According to PBEsol on HSE06 geometries, interstitial N in bixbyite In2O3 in Ia-3 (charge +1, spin 1, about C1 symmetry) has a total spin-up minus spin-down population of the In atoms of 0.09 electrons, a total spin-up minus spin-down population of the N atoms of 1.02 electrons and a total spin-up minus spin-down population of the O atoms of 0.89 electrons.